Calculations on CuPd2Sn in P4/mmm, #123 (under 2 GPa) with optB88-vdW yield a lowest optical phonon at the zone centre (negative if imaginary) of 82.88 cm⁻¹.
With SevenNet-l3i5 (machine-learned potential), we obtain for Cs2F6Ru in P-3m1, #164 a lowest optical phonon at the zone centre (negative if imaginary) of 43.22 cm⁻¹.
Calculations on Pb3Cd2S3Te2 in R3m with PET-MAD-S 1.6 (machine-learned potential) yield a lowest optical phonon at the zone centre (negative if imaginary) of 30.28 cm⁻¹.
Calculations on Fe2In3 in P-3m1, #164 with MACE-MPA-0 (machine-learned potential) yield a lowest optical phonon at the zone centre (negative if imaginary) of 76.23 cm⁻¹.